DFT results

Task: estimate the r2SCAN+rVV10 result for Hf(CN2)2 (hafnium carbodiimide) [Fddd].
Answer: calculated density 5.92 g/cm^3, decomposition energy ΔEd (compound minus competing phases) 51 meV/atom and energy of cohesion 6.53 eV atom⁻¹

Task: estimate the r2SCAN result for ZnGa2SiN4 [I-42m].
Answer: calculated density 5.56 g/cm^3, decomposition energy ΔEd (compound minus competing phases) 11 meV/atom and energy of cohesion 4.67 eV atom⁻¹

Q: What does r2SCAN give for InAlOCl [Pmmn]?
A: The calculated density is 3.82 g/cm^3, the decomposition energy ΔEd (compound minus competing phases) is 82 meV/atom, the energy of cohesion is 4.42 eV atom⁻¹ and the total density of states (TDOS) at EF is 0.20 per eV per atom.

Task: estimate the r2SCAN result for Cs2Ag [P21/m].
Answer: calculated density 3.13 g/cm^3, decomposition energy ΔEd (compound minus competing phases) 35 meV/atom, energy of cohesion 1.38 eV atom⁻¹ and total density of states (TDOS) at EF 0.59 per eV per atom

Q: What does vdW-DF3-opt2 give for KTa2RuTe3 [Pm]?
A: The calculated density is 7.91 g/cm^3, the decomposition energy ΔEd (compound minus competing phases) is 17 meV/atom and the total density of states (TDOS) at EF is 0.25 per eV per atom.

Q: What does PBEsol give for ScZr4Ru3 [P4/mmm]?
A: The calculated density is 8.13 g/cm^3, the decomposition energy ΔEd (compound minus competing phases) is 69 meV/atom and the total density of states (TDOS) at EF is 1.11 per eV per atom.

Task: estimate the r2SCAN result for Ti2NbMo3Ga2 [C2].
Answer: calculated density 8.14 g/cm^3, energy of cohesion 5.05 eV atom⁻¹ and total density of states (TDOS) at EF 0.909 per eV per atom

Q: What does PBEsol give for ScMnCo4Sn2 [I41/amd]?
A: The calculated density is 8.76 g/cm^3 and the total density of states (TDOS) at EF is 0.40 per eV per atom.

Q: What does r2SCAN+rVV10 give for RbPO3 (rubidium polyphosphate) [P21/c]?
A: The calculated density is 3.40 g/cm^3, the decomposition energy ΔEd (compound minus competing phases) is -83 meV/atom and the energy of cohesion is 5.07 eV atom⁻¹.

As measured, SiTe2 (phase not stated) has a density of 4.39 g/cm³.
Task: estimate the r2SCAN result for SiTe2 [I-43m].
Answer: calculated density 3.63 g/cm^3, decomposition energy ΔEd (compound minus competing phases) 38 meV/atom and energy of cohesion 3.14 eV atom⁻¹

Q: What does r2SCAN give for Y6BeI12 [P-1]?
A: The calculated density is 4.54 g/cm^3, the decomposition energy ΔEd (compound minus competing phases) is 77 meV/atom and the energy of cohesion is 3.64 eV atom⁻¹.

Q: What does r2SCAN give for Zr2BeB3 [P6/mmm]?
A: The calculated density is 5.65 g/cm^3, the decomposition energy ΔEd (compound minus competing phases) is 2 meV/atom, the energy of cohesion is 6.49 eV atom⁻¹ and the total density of states (TDOS) at EF is 0.22 per eV per atom.

Task: estimate the r2SCAN result for orthorhombic perovskite SrOsO3.
Answer: calculated density 8.77 g/cm^3, decomposition energy ΔEd (compound minus competing phases) 70 meV/atom, energy of cohesion 5.60 eV atom⁻¹ and total density of states (TDOS) at EF 0.22 per eV per atom

Q: What does r2SCAN give for Ho2AgIn3 [P3m1]?
A: The calculated density is 8.88 g/cm^3, the decomposition energy ΔEd (compound minus competing phases) is -12 meV/atom and the total density of states (TDOS) at EF is 0.17 per eV per atom.

Task: estimate the r2SCAN+rVV10 result for ordered Sr0.5Ca0.5BrF [P4mm].
Answer: calculated density 4.41 g/cm^3, decomposition energy ΔEd (compound minus competing phases) 17 meV/atom and energy of cohesion 4.83 eV atom⁻¹

Q: What does r2SCAN give for TlIn2Se4 [Fd-3m]?
A: The calculated density is 6.14 g/cm^3, the decomposition energy ΔEd (compound minus competing phases) is 85 meV/atom, the energy of cohesion is 2.98 eV atom⁻¹ and the total density of states (TDOS) at EF is 0.26 per eV per atom.

Task: estimate the r2SCAN+rVV10 result for ordered HgAs0.75P1.25 [P1].
Answer: calculated density 7.00 g/cm^3, decomposition energy ΔEd (compound minus competing phases) 20 meV/atom and energy of cohesion 2.47 eV atom⁻¹

Q: What does r2SCAN give for WC-type chromium monocarbide?
A: The calculated density is 6.49 g/cm^3, the decomposition energy ΔEd (compound minus competing phases) is 89 meV/atom, the energy of cohesion is 5.47 eV atom⁻¹ and the total density of states (TDOS) at EF is 0.30 per eV per atom.

Task: estimate the r2SCAN result for MgAu2O4 [C2/c].
Answer: calculated density 9.59 g/cm^3, decomposition energy ΔEd (compound minus competing phases) -19 meV/atom and energy of cohesion 3.82 eV atom⁻¹

Q: What does r2SCAN give for MnNiAl2 [Pmma]?
A: The calculated density is 5.45 g/cm^3, the decomposition energy ΔEd (compound minus competing phases) is 37 meV/atom, the energy of cohesion is 4.23 eV atom⁻¹ and the total density of states (TDOS) at EF is 0.39 per eV per atom.

Task: estimate the r2SCAN+rVV10 result for As2Te2Se [P21/c].
Answer: calculated density 5.41 g/cm^3 and energy of cohesion 2.79 eV atom⁻¹

Q: What does vdW-DF-cx give for K2PdPoSe [Imm2]?
A: The calculated density is 5.17 g/cm^3 and the decomposition energy ΔEd (compound minus competing phases) is 35 meV/atom.

In the lab, Ca3SiO5 (R3m) shows a density of 3.224 g/cm³ (hexagonal).
Q: What does r2SCAN give for rhombohedral Ca3SiO5 [R3m]?
A: The calculated density is 3.09 g/cm^3, the decomposition energy ΔEd (compound minus competing phases) is 52 meV/atom and the energy of cohesion is 6.04 eV atom⁻¹.

Task: estimate the PBEsol result for Cu2ZnAl [P-3m1].
Answer: calculated density 6.80 g/cm^3 and total density of states (TDOS) at EF 0.23 per eV per atom